DFT results

At the PBE0@PBE level, the monoclinic GeSiN2O(1 0 0) surface (P21, monoclinic) (9.7 Å slab) shows a calculated band gap of 5.00 eV.